Simulation summary

DFT-r2SCAN gives Gd2SnS5 in Pbam an average on-site harmonic force constant for gadolinium of 116 N/m, an average on-site harmonic force constant for tin of 164 N/m and an average on-site harmonic force constant for sulfur of 113 N/m.
DFT-PBEsol predicts that MnCoSi in P-62m has a resistivity ρ at 300 K of 55.0 micro-ohm cm.